According to r2SCAN+rVV10, TlCaAl3Si5O16 in P-1 has an elongation of the equilibrium shape of 1.04, a flatness of the equilibrium shape of 4.13, a share of the equilibrium shape on its main form of face of 68 %, a formation energy of a 5 nm particle of -2.977 eV per atom and a sphericity of the equilibrium shape of 0.63.
At the r2SCAN meta-GGA level, a 2H-AlN(10-10) slab shows a semilocal electron affinity of 1.28 eV and a semilocal ionisation energy of 6.17 eV. Experiment gives AlN (P63mc) an electron affinity of 1.9 eV and an ionisation energy of 9.5 eV (air-exposed epitaxial film, unchanged after sputter and anneal, synchrotron ARUPS).
At the r2SCAN meta-GGA level, orthorhombic LaCo2Al9 in Cmc21 shows a formation energy of -0.29 eV/atom.
At the r2SCAN meta-GGA level, a cubic Mg26AlSbSe26(110) slab in F-43m shows an ionization energy of 5.05 eV.
According to r2SCAN meta-GGA, tetragonal LaBi2O4I in P4/mmm has a shear modulus of 35 GPa and a Young's modulus of 90 GPa.
According to r2SCAN+rVV10, monoclinic CsInSb in C2/m has a density of 5.47 g/cm³, an energy above competing phases of -40 meV/atom and a cohesive energy of 2.62 eV/atom.
According to r2SCAN+rVV10, RbBa6SrBi3Te3 in R3 has a bulk modulus of 26 GPa.
According to r2SCAN+rVV10, monoclinic Cu16Cd7AlSn7MoTe24Se8 in Cm has a density of 5.99 g/cm³ and a cohesive energy of 3.25 eV/atom.
According to r2SCAN meta-GGA, rhombohedral Ca3Sc8In3S16 in R-3m has a formation energy of -1.96 eV/atom.
At the r2SCAN meta-GGA level, orthorhombic NiRu3Pt3 in Pnma shows a volume of 14.0 Å³/atom.
At the r2SCAN+rVV10 level, rhombohedral CsNi3Ge2Si2 in R-3m shows a share of the equilibrium shape on its main form of face of 83 % and an elongation of the equilibrium shape of 1.
According to DD-r2SCANH with spin-orbit coupling, rhombohedral Li2BaMg2SiTe2 in R-3m has a calculated band gap of 1.24 eV.